* alpha-aluminum oxide, Ca_Al-C_Al associate, charge -1, spin 1/2, about C1 symmetry, nucleus: C with 3 O at 1.34 to 1.43 Å, part of the defect and with the most spin: HSE06 ¹³C Fermi contact term a 694 MHz, anisotropic ¹³C HFC A_aniso (A∥ = A_iso + 2A_aniso) 75.1 MHz, Voronoi atomic spin population ρ 0.698 electrons, atomic s spin population ρs (PAW sphere) 0.101 electrons, p contribution to the site's PAW-sphere spin magnetisation 0.379 electrons
* zinc-blende silicon carbide, point defect Co_Si, 3C polytype, charge 0, spin 1/2, about Cs symmetry, nucleus: C with 3 Si at 1.87 to 1.90 Å and 1 Co at 1.93 Å, 1.93 Å from the atom with the most spin, mean of 2 alike: HSE06 ¹³C Fermi contact term a -43.0 MHz, anisotropic ¹³C HFC A_aniso (A∥ = A_iso + 2A_aniso) -15.2 MHz, Voronoi atomic spin population ρ -0.166 electrons, atomic s spin population ρs (PAW sphere) -0.009 electrons, p contribution to the site's PAW-sphere spin magnetisation -0.099 electrons